Simulation summary

Neutral V(P) (next to 1 Al, 2 Ga and 1 In) in InGaAlP3 (space group P21) (24-atom cell) was studied in DFT (r2SCAN) (remark: doubtful: the moment doesn't fit the electron count, so bands are partly filled on this k-mesh), where its net spin moment of the cell equals 0.889 μB and its largest spin moment on one atom equals 0.103 μB.

HfNiP (space group Pnma) was studied in optB88-vdW, where its density of states within about 0.4 eV of the Fermi level equals 0.492 states/eV per atom.

Pt4GaSn (space group P4/mmm) was studied in DFT (r2SCAN), where its calculated band gap equals 0.0 eV.

The (11-20) surface of LiRaFeF6 (space group P312) (5.3 Å film) was studied in hybrid DFT (HSE06), where its calculated band gap equals 5.2 eV.

Within DFT (PBEsol), Hf6ZrTi2 (space group P6/mmm) is found to have a lowest optical phonon at the zone centre (negative if imaginary) of 47.90 cm⁻¹.

Within DFT (PBEsol), Pt(Ir) in MgIrP (space group P21/c) (1 in 8) is found to have a density of states within about 0.4 eV of the Fermi level of 0.234 states/eV per atom.

In8Al2AsPSb8 (space group C222) was studied in hybrid DFT (HSE06), where its mean distance from As to its 4 nearest neighbours equals 2.698 Å.

A neutral Fr vacancy in Fr2PtTe2 (space group Immm) (35-atom cell, from the pure elements) was studied in r2SCAN+rVV10, where its defect formation energy equals 2.4 eV.

Within LDA (VWN), the (0 0 1) surface of W2Mo (space group Cmcm) (6.7 Å film) (remark: doubtful: it includes the strain energy of another functional's geometry) is found to have a surface energy of 3.6 J/m2.

Within r2SCAN+rVV10, neutral Y(i) in Y2Ru3CoSi4 (space group P-4m2) (30-atom cell, from the pure elements) is found to have a defect formation energy of 5.8 eV.

Within DFT-LDA, C(N) (next to 4 Ga) in Ga3AlN2P2 (space group R3m) (12.5% C) is found to have a density of states within about 0.4 eV of the Fermi level of 0.106 states/eV per atom.

The (0 1 0) surface of ScHfGe4 (space group Amm2) (7.6 Å film) was studied in r2SCAN-L (remark: doubtful: it includes the strain energy of another functional's geometry), where its surface energy equals 1.5 J/m2.

O(S) in Mg4STe3 (space group Pmn21) (1 in 4) was studied in DFT (r2SCAN), where its lattice constant a equals 8.765 Å, its lattice constant b equals 7.582 Å, its lattice constant c equals 7.098 Å, its mean distance from the doped site to its 4 nearest neighbours equals 2.068 Å and its change in volume per atom equals -3.753 %.

Within hybrid DFT (HSE06), the (1 0 1) surface of Sr4IrAu (space group P4/mmm) (4.2 Å film) (remark: doubtful: it includes the strain energy of another functional's geometry) is found to have a surface energy of 0.4 J/m2.

The (1 0 0) surface of Pb2SeTe (space group I41/amd) (9.4 Å film) was studied in TASK, where its ionization energy equals 4.4 eV.

Within DFT (r2SCAN), Zn4PS2Cl (space group I4/mmm) is found to have a density of 4.791 g/cm³, a mean distance to the nearest neighbour of 2.471 Å, a lattice constant a of 5.024 Å, a lattice constant c of 10.77 Å and a mean distance from Zn to its 6 nearest neighbours of 2.578 Å.

Within DFT (PBEsol), a 2D sheet of HfVS2Se2 (space group C2/m) (1 layer) (remark: doubtful: it includes the strain energy of another functional's geometry) is found to have an energy of formation of -1.1 eV/atom.

Experiment gives Al2O3 (phase not stated) a mean surface energy of 0.905 J/m² (polycrystal). Within rVV10, the (0 1 0) surface of aluminium oxide (space group P21/c) (6.0 Å film) (remark: doubtful: it includes the strain energy of another functional's geometry) is found to have a surface energy of 1.3 J/m2.

Hf5Co2Pt (space group Fmmm) was studied in DFT (r2SCAN), where its lattice constant a equals 9.035 Å, its lattice constant b equals 9.676 Å and its lattice constant c equals 13.15 Å.

Zr(Hf) (14-fold site) in Hf5Fe2Au (space group I4/mcm) (1 in 20) was studied in rev-vdW-DF2 (remark: doubtful: it includes the strain energy of another functional's geometry), where its substitution energy equals 0.2 eV.

NaBTiO4 (space group I-4) was studied in DFT (PBEsol), where its volume equals 13 Å³/atom.

Within DFT (PBEsol), Hf5Ru6Sn (space group Immm) is found to have an energy of formation of -0.7 eV/atom.

Te(Cl) (18-fold site) in Ba7F12Cl2 (space group P-6) (1 in 4) was studied in evGW0@r2SCAN, where its calculated widest gap near the Fermi level equals 3.918 eV and its calculated gap between filled and empty levels equals 2.962 eV.

Within PBEsol+SOC, the (1 1 0) surface of Heusler TaCo2Al (4.2 Å film) (remark: doubtful: it includes the strain energy of another functional's geometry) is found to have a surface energy of 2.4 J/m2.

The (10-10) surface of V2W7 (space group P-3m1) (7.6 Å film) was studied in DFT (r2SCAN), where its mean distance to the nearest neighbour equals 2.552 Å, its distance between the film's outermost nuclei equals 6.108 Å and its shortest distance between two atoms equals 2.455 Å.

Al4As3Sb (space group Cm) was studied in LAK, where its calculated widest gap near the Fermi level equals 1.724 eV and its calculated gap between filled and empty levels equals 1.724 eV.

Nb3Ru3GeSi2 (space group P-62m) was studied in DFT (PBEsol), where its elastic constant C33 equals 330.1 GPa, its elastic constant C44 equals 110.3 GPa, its highest zone-centre vibration of the computed cell equals 401.6 cm⁻¹, its Poisson's ratio (Hill average) equals 0.314, its longitudinal speed of sound in a polycrystal equals 6.546 km/s and its transverse speed of sound in a polycrystal equals 3.411 km/s.

The (1 0 0) surface of Y2Ni2Cu3 (space group C2/m) (8.8 Å film) was studied in BEEF-vdW (remark: doubtful: it includes the strain energy of another functional's geometry), where its surface energy equals 1.1 J/m2.

The (1 1 0) surface of Ti3CN2 (space group Cmcm) (8.0 Å film) was studied in N12, where its work function equals 3.4 eV.

Neutral V(Se) (next to 3 Cd and 1 Hg) in CdHgSSe (space group Cm) (32-atom cell) was studied in DFT (PBEsol), where its mean outward shift of the defect site's first shell of neighbours equals -0.270 Å and its largest shift of a host atom equals 1.212 Å.

A 2D sheet of Bi2Sb3GaTe9 (space group Cm) (1 layer) was studied in SevenNet-l3i5 (machine-learned potential) (remark: doubtful: it includes the strain energy of another functional's geometry), where its energy of formation equals -0.2 eV/atom.

Within r2SCAN+rVV10, a neutral Kr interstitial in Ag2CuPTe4 (space group I-4) (32-atom cell, from the pure elements) (remark: doubtful: it includes the strain energy of another functional's geometry) is found to have a defect formation energy of 1.8 eV.